crystal, symmetry, theory, bulk modulus [GPa], experiment
Al1 In1 Mg1 S4, "I-4, #82", DFT-r2SCAN, 40, -
Sr2ZnF2, I4/mmm, DFT-r2SCAN, 37, -
Co1 Re1 Tb1, "Imma, #74", DFT-r2SCAN, 144, -
Cu1 Pt2 Ra2, "Immm, #71", DFT-PBEsol, 63, -
Al3 Cs3 O16 Si1 Ti4, "P-42m, #111", DFT-r2SCAN, 95, -
C8 Ta7 Ti5, "R3m, #160", DFT-r2SCAN, 253, -
Ba4ZrN4, P-1, DFT-r2SCAN, 56, -
B6 Mo2 Sc1, "R-3m, #166", DFT-r2SCAN, 264, -
O6 Pt2 V1, "C2/m, #12", r2SCAN+U, 186, -
TiTaIrPtSi2, Pmm2, DFT-PBEsol, 201, -
CuCd2InS4, I-4, r2SCAN+rVV10, 70, -
VP2O6, C2/c, r2SCAN+U, 89, -
Bi1 In1, "P-6m2, #187", DFT-PBEsol, 41, -
Cu1 Hf1 Si1, "Pnma, #62", DFT-PBEsol, 168, -
PbFCl-type LaSF, -, DFT-r2SCAN, 99, -
AlWO4, Cmmm, r2SCAN+U, 249, -
Rh7Ag2In8, I4/mmm, DFT-PBEsol, 153, -
rock-salt LiCl, Fm-3m, DFT-r2SCAN, 35, bulk modulus 29.8 GPa
Mg2 Si1 Te4, "I-4, #82", DFT-r2SCAN, 28, -
Pd5 Sn5 Ta4, "I-4, #82", DFT-r2SCAN, 139, -
Bi1 O2 Y2, "I4/mmm, #139", DFT-r2SCAN, 76, -
Ag2 As2 O12 Si1 Th1 Zn2, "C2/c, #15", DFT-r2SCAN, 100, -
Bi2 O9 Se2, "P-1, #2", DFT-r2SCAN, 37, -
In1 O8 Sb1 Sn2, "Immm, #71", DFT-r2SCAN, 197, -